GaAl2P3 (P3m1) by PET-OMat-S (machine-learned potential) -> C44 42.81 GPa, Hill-averaged Poisson ratio 0.248, empirically estimated Vickers hardness 7.281 GPa, aggregate compressional wave velocity V_P 7.080 km s⁻¹, shear sound speed (polycrystalline) 4.098 km s⁻¹, Debye temperature Θ_D from the average sound velocity 491.8 K
trigonal NiPdRb2H6 (P-3m1) by MACE-MPA-0 (machine-learned potential) -> C44 6.43 GPa, Hill-averaged Poisson ratio 0.291, aggregate compressional wave velocity V_P 3.502 km s⁻¹, shear sound speed (polycrystalline) 1.900 km s⁻¹, Debye temperature Θ_D from the average sound velocity 256.4 K